Calculated properties

| crystal | case | functional | remark | result |
|---|---|---|---|---|
| amorphous SiO2 with a surface OH concentration of 4.1 × 10¹⁴ cm⁻² | etch step (*O)2SiF2 + CF4(g) → (*O)SiF3 + *OCF3 (CF4 breaking the Si-O back bond; once the site has reacted with 1 HF), at the Si that starts bonded to F at 1.57, F at 1.58, O at 1.60 and O at 1.61 Å, whose 1.61 Å bond breaks, 1.45 nm² cell | rev-vdW-DF2//r2SCAN+rVV10 | not checked against measurements; one patch of a glass that a learned potential made; one site of one small amorphous model; the surface is metastable, as it has a lower form | pre-reaction adsorption energy (negative = favorable) -0.23 eV; ΔE_rxn from isolated reactants to product -0.36 eV; ΔE_rxn (separated reactants → product, best site found) -0.51 eV |
| Si(100)-(2×1):H with one H on each dimer atom | etch step (*Si)2(*SiH)SiH + NH3(g) → (*Si)(*SiH)SiH(NH2) + *SiH (NH3 breaking the Si-Si back bond), 1.18 nm² cell | ωB97M-V//r2SCAN+rVV10 with a CCSD(T) cluster correction | not checked against measurements | pre-reaction adsorption energy, negative for a bound state -0.28 eV; reaction energy referenced to the separated reactants 0.32 eV |